Simulation summary

a-InGaZnO₄ obtained at a quenching rate of 3 K ps⁻¹, O atom (bonded to 2 In and 1 Zn; 2.50 Å from the defect) at an O vacancy (charge 0; the missing O was bonded to 2 In, 1 Ga and 1 Zn; nearest metals Ga at 1.5 Å, Zn at 1.8 Å, In at 2.0 Å, In at 2.5 Å and Zn at 3.3 Å) by DFT (r2SCAN) (remark: such values missed their lab check; a learned potential made the glass) => ¹⁷O quadrupolar coupling constant C_Q 5.85 MHz, quadrupolar asymmetry parameter ηQ 0.35